{"formula": "bare Co(0001) slab", "case": "surface Co atom (bonded to 9 Co, and to C of the adsorbate; 0.1 Å above the adsorbate-free surface's top heavy atom; one of 3 alike) beside reacted SiMe3(NHSiMe3) (split into C5H16NSi2 (on Co) and CH3 (on Co)), coverage 0.68 per nm²", "xc": "r²SCAN ΔSCF on r²SCAN+rVV10 geometries", "remark": "its lab check passed, but had no case like this; its calibration, in a metal, may not carry over; other products may be lower; about the mean of a spin-split line", "core-level Co 2p3/2 binding energy (from the Fermi level, calibrated to one measured line) [eV]": 778.32}